Hf4Se3STe4 (Cm) was studied in PET-MAD-S 1.6 (machine-learned potential) (remark: doubtful: it includes the strain energy of another functional's geometry), where its formation energy referenced to the P2/m phases of HfSTe and HfSeTe equals 0.877 meV/atom.